First-principles data

Formula, Case, Theory, Remark, Lower bound on the imaginary frequency of the transition state [1/cm]
(101) surface of α-cristobalite SiO2 with 4.9 fluorine atoms per square nanometer, "etch step (*O)2SiF2 + CF3(g) → (*O)SiF2(CF3) + *O• (CF3• breaking the Si-O back bond, from the Si side; once the site has reacted with 1 HF), 1.63 nm² cell", r²SCAN+rVV10, so low a frequency is only rough, 182